Simulation summary

HSE06+SOC run on PbCs₂O₃ (Cmcm), p-type transport finished: Seebeck coefficient S at T = 300 K and doping concentration 1e+18 cm⁻³ = 675 μV K⁻¹, Seebeck coefficient S at T = 300 K and doping concentration 1e+19 cm⁻³ = 476 μV K⁻¹, Seebeck coefficient S at T = 300 K and doping concentration 1e+20 cm⁻³ = 276 μV K⁻¹
r2SCAN meta-GGA run on NaTmGeO4 (Pnma), at 300 K finished: single-grain lattice thermal conductivity κl (a axis, 100 nm grain) = 2.7 W/(m·K), κL ∥ b (within one 100 nm grain) = 4.3 W/(m·K), κL along c in a single 100 nm grain = 3.0 W/(m·K)
r2SCAN+rVV10 and r2SCAN run on AuCaSrSb (F4̄3m) finished: averaged LO-phonon energy ELO = 20 meV
r2SCAN meta-GGA run on TlPO3 (P21/c) finished: gravimetric heat capacity at constant volume (298 K) = 0.306 J/g·K
PBEsol+U run on Ag3InF8 (P1) (remark: without LO-TO splitting) finished: ω_max(Γ) = 478 cm-1
r2SCAN meta-GGA run on TaLi₄N₃ (Ibca), at 300 K finished: lattice thermal conductivity κL = 6.5 W/(m·K), lattice thermal conductivity κ_pure of isotopically pure material = 6.6 W/(m·K), polycrystalline lattice thermal conductivity (100 nm grain size) = 4.2 W/(m·K), thermal diffusivity due to phonons = 2.3 mm²/s, volumetric heat capacity at constant volume = 2.81 MJ/(m³ K), anharmonic phonon linewidth as a percentage of phonon frequency (weighted by heat capacity) = 1.8
HSE06+SOC run on Mg₂Ge₂As₃P (C2), p-type transport finished: Seebeck coefficient S at T = 300 K and doping concentration 1e+18 cm⁻³ = 377 μV K⁻¹, Seebeck coefficient S at T = 300 K and doping concentration 1e+19 cm⁻³ = 205 μV K⁻¹, Seebeck coefficient S at T = 300 K and doping concentration 1e+20 cm⁻³ = 112 μV K⁻¹, Seebeck coefficient S at T = 300 K and doping concentration 1e+21 cm⁻³ = 46 μV K⁻¹
HSE06+SOC run on Cd₃Mg₂Se₅ (I4̄m2), p-type transport finished: Seebeck coefficient S at T = 600 K and doping concentration 1e+18 cm⁻³ = 627 μV K⁻¹, Seebeck coefficient S at T = 600 K and doping concentration 1e+19 cm⁻³ = 430 μV K⁻¹, Seebeck coefficient S at T = 600 K and doping concentration 1e+20 cm⁻³ = 242 μV K⁻¹, Seebeck coefficient S at T = 600 K and doping concentration 1e+21 cm⁻³ = 94 μV K⁻¹
r2SCAN meta-GGA run on AgZnVO4 (I-4) finished: frequency of the strongest Raman-active phonon = 851 cm-1, Raman peak area percent (strongest line) = 41, scattering efficiency of the strongest Raman-active phonon = 980 ×10⁻⁹ per cm per sr, combined scattering efficiency of all Raman-active modes = 2400 ×10⁻⁹ per cm per sr, average electronic dielectric constant = 3.90
r2SCAN and r2SCAN+rVV10 run on indium(III) selenide (Cc) (remark: signs depend on the cell's orientation) finished: r33 = -12.5 pm/V, r23 = 5.91 pm/V, r21 = -5.30 pm/V, r62 = -5.10 pm/V, r42 = 4.09 pm/V, r13 = 3.55 pm/V
r2SCAN+rVV10 run on AlGaBaSe₄ (P4/nbm) finished: mean Ba on-site force constant = 61 N/m, mean Ga on-site force constant = 159 N/m, mean Al on-site force constant = 180 N/m, mean Se on-site force constant = 118 N/m
r2SCAN meta-GGA run on CsK₂HoP₂O₈ (P3̄m1) finished: mean Cs on-site force constant = 40 N/m, mean K on-site force constant = 40 N/m, mean Ho on-site force constant = 270 N/m, mean P on-site force constant = 1008 N/m, mean O on-site force constant = 318 N/m
r2SCAN meta-GGA run on MgNa₂SiO₄ (Pc) finished: gravimetric heat capacity at constant volume (298 K) = 0.886 J/g·K
r2SCAN meta-GGA run on petedunnite (CaZnSi2O6) (C2/c), at 600 K finished: lattice thermal conductivity κL in the a direction = 2.4 W/(m·K), lattice thermal conductivity along the b axis = 2.2 W/(m·K), κ_lat (c axis) = 4.5 W/(m·K)
r2SCAN+rVV10 run on Pt₃Cs₂S₄ (Fmmm), at 300 K finished: cubic force at classical thermal amplitudes (% of harmonic) = 20, 4ph percentage of the scattering rate of heat-carrying modes = 13, percent of lattice heat conduction due to interband phonon tunneling = 2
r2SCAN+U run on cobalt pyrophosphate (P2₁/c) (remark: without LO-TO splitting) finished: ω_max(Γ) = 1195 cm-1